Computed values

crystal; symmetry; case; method; remark; result
Hf4S2Se5Te; Pm; P substituting for Se (site 5 of 5), 1 in 10; HSE06+D3(BJ); -; calculated gap between filled and empty levels 0.000 eV
La2Cl5At; Pm; neutral Cl-on-At antisite, 32-atom cell; r2SCAN; -; "mean outward shift of the defect site's first shell of neighbours -0.034 Å; largest shift of a host atom 0.116 Å"
TiV5; Cmmm; (100) surface, 10.8 Å film; PBEsol; -; work function 4.79 eV
Sc3RuPt2; P4/mmm; neutral Sc vacancy (14-fold site), 24-atom cell, from the pure elements; MS-B86bl; doubtful: it includes the strain energy of another functional's geometry; defect formation energy 3.89 eV